| Formula | Method | Remark | Migration energy of the substitutional silver–copper vacancy complex along [001] [eV] | Migration energy of the substitutional silver–copper vacancy complex along [1-20] [eV] | Energy barrier for Ag interstitial or interstitialcy migration along [001] [eV] | Energy barrier for Ag interstitial or interstitialcy migration along [1-20] [eV] |
|---|---|---|---|---|---|---|
| Ag grain-boundary diffusion in fcc Cu along the Σ5 (210)[001] symmetric tilt boundary | GGA-PBEsol | the same calculation in r2SCAN missed its lab check | 1.14 | 1.14 | 1.34 | 1.49 |